Computed values

| Crystal | Space group | System | Theory | Remark | Result |
|---|---|---|---|---|---|
| HfZrO4 | Pc | N on O's site next to Si on Hf's site, polar orthorhombic phase, Hf and Zr in alternate (001) planes, charge 0, spin 1/2, on the O site with 2 Hf and 1 Zr at a mean 2.11 Å, about C1 symmetry | r2SCAN on HSE06 geometries | this charge is never the stable one | total spin population on the Hf atoms 0.00 electrons; total spin population on the N atoms 0.83 electrons; total spin population on the O atoms 0.19 electrons; total spin population on the Si atoms -0.01 electrons; total spin population on the Zr atoms -0.01 electrons |
| monoclinic hafnium oxide | - | S-Mg pair (SO–MgHf), charge state -1, total spin 1/2, O site with CN = 3 (avg. O–Hf 2.08 Å), point group ≈ C1 | DD-PBE0 on HSE06 geometries | this charge is never the stable one | total spin population on the Hf atoms 0.04 electrons; total spin population on the Mg atoms 0.01 electrons; total spin population on the O atoms 0.46 electrons; total spin population on the S atoms 0.49 electrons |